DFT results

Formula; Symmetry; System; Theory; Remark; Theoretical widest gap near the Fermi level [eV]; Theoretical gap between filled and empty levels [eV]
Cl11 F1 I2 Rb2; P1; middle pair; PBE0; doubtful: the cells may differ in a second way, such as a distortion that only some of them made, so their differences needn't come from the stated change; 3.472; 3.472
As3 Ga2 In1; Pmm2; substitutional Al impurity at the Ga site (site 1 of 3), sublattice concentration 1/8; PBE0; -; 1.604; 1.604